TiWN (P3m1), (11-20) surface, 4.5 Å film
functional: PET-MAD-S 1.6 (machine-learned potential)
surface energy: 3.00 J/m²

monoclinic BaAu2PbO4 (010) (C2/m, No. 12), 5.7 Å slab
functional: revPBE
remark: doubtful: it includes the strain energy of another functional's geometry
surface energy: 0.37 J/m²

cubic Ta (tantalum metal) (Im-3m, No. 229), (001) facet, 9.8 Å slab
functional: DFT-PBE
remark: doubtful: it includes the strain energy of another functional's geometry
surface energy: 2.51 J/m²
lab value: Ta (bcc, Im-3m): mean surface energy 2.8 J/m²

Y2Si3N4O3 (P-421m), (100) surface, 11.5 Å film
functional: MACE-MPA-0 (machine-learned potential)
surface energy: 2.23 J/m²

rammelsbergite (nickel diarsenide), (010) facet, 8.6 Å slab
functional: DFT-PBEsol
surface energy: 1.13 J/m²

YIn2Cu3O6 (C2/m), (010) surface, 10.1 Å film
functional: DFT-PBE
remark: doubtful: it includes the strain energy of another functional's geometry
surface energy: 0.76 J/m²

thortveitite (scandium pyrosilicate), (110) facet, 10.3 Å slab
functional: SevenNet-0 (machine-learned potential)
surface energy: 0.86 J/m²

orthorhombic In3NAs2 (100) (Imm2, No. 44), 6.0 Å slab
functional: PET-OMAD-S (machine-learned potential)
surface energy: 0.63 J/m²

tetragonal WAlBi (100) (I4mm, No. 107), 5.3 Å slab
functional: PET-MAD-S 1.6 (machine-learned potential)
surface energy: 1.08 J/m²

θ-aluminium oxide (110), 8.6 Å slab
functional: DFT-r2SCAN
remark: doubtful: it includes the strain energy of another functional's geometry
surface energy: 2.12 J/m²
lab value: Al2O3 (phase not stated): mean surface energy 0.905 J/m² (polycrystal)

4H-elemental silver (0001), 7.0 Å slab
functional: DFT (LDA)
remark: doubtful: it includes the strain energy of another functional's geometry
surface energy: 1.20 J/m²
lab value: Ag (Fm-3m): mean surface energy 1.14 J/m²

Fe4Co (C2/m), (100) surface, 17.1 Å film
functional: MEAM (force field)
surface energy: 2.36 J/m²

tetragonal Co2HfSi2 (100) (I4/mmm, No. 139), 7.4 Å slab
functional: DFT-PBE
surface energy: 2.67 J/m²

monoclinic Ni2PdSb4 (001) (C2/m, No. 12), 5.3 Å slab
functional: DFT-PBE
remark: doubtful: it includes the strain energy of another functional's geometry
surface energy: 0.17 J/m²

cubic MnZn (110) (Pm-3m, No. 221), 4.2 Å slab
functional: DFT-PBEsol
surface energy: 1.82 J/m²

tetragonal RuRhAl2 (110) (P4/mmm, No. 123), 4.2 Å slab
functional: DFT-PBEsol
surface energy: 2.56 J/m²